{"formula": "Ni2B", "sg": "Pnma", "case": "neutral B interstitial, 24-atom cell", "xc": "LDA", "N(E) within ~0.4 eV of EF [states/eV per atom]": 0.479}
{"formula": "Co1 Ge4 La2 Pt1", "sg": "No. 38", "xc": "HISS", "N(E) within ~0.2 eV of EF [states/eV per atom]": 0.350}
{"formula": "Mo2GaC MAX phase", "sg": "P63/mmc", "case": "Si substituting for Ga, 1 in 8", "xc": "HSE", "remark": "doubtful: it includes the strain energy of another functional's geometry", "ΔE_sub [eV]": 0.0}
{"formula": "Al2 Ba1 Te4", "sg": "No. 125", "case": "(100) surface, d_slab = 8.4 Å", "xc": "GGA-PBEsol", "calculated lowest direct band-gap energy E_dir [eV]": 2.112}
{"formula": "In5 Ti2", "case": "(100) film, t ≈ 10 Å, outermost In atoms replaced with Zn", "xc": "GGA-PBEsol", "work function [eV]": 4.0}
{"formula": "V5Mo4Rh", "sg": "P4/mmm", "case": "(101) surface, 11.9 Å film", "xc": "GGA-PBEsol", "N(E) within ~0.2 eV of EF [states/eV per atom]": 1.013}
{"formula": "Al2 In1 P3", "sg": "No. 156", "case": "point defect Zn_Al (site 4 of 4), site fraction 1/16", "xc": "GGA-PBEsol", "ΔE_sub [eV]": 1.2}
{"formula": "Sc3Zr", "case": "(0001) film, about 8 Å thick", "xc": "LDA+SOC", "N(E) within ~0.2 eV of EF [states/eV per atom]": 1.776}
{"formula": "Ca2 Mg3 Y1", "sg": "No. 123", "xc": "HISS", "N(E) within ~0.2 eV of EF [states/eV per atom]": 0.731}
{"formula": "CdSbO2F", "sg": "P21/m", "case": "sheet, 1 layer", "xc": "r2SCAN+D4", "calculated energy band gap [eV]": 2.9}
{"formula": "TiAl3 (titanium trialuminide)", "sg": "No. 139", "case": "point defect La_Ti (site 2 of 2), La doping level: 25%", "xc": "r2SCAN+SOC", "N(E) within ~0.4 eV of EF [states/eV per atom]": 0.406}
{"formula": "Ag1 As3 Sn2", "sg": "No. 9", "case": "(010) surface, d_slab = 6.4 Å", "xc": "r²SCAN", "remark": "doubtful: it includes the strain energy of another functional's geometry", "surface energy γ [J/m²]": 0.6}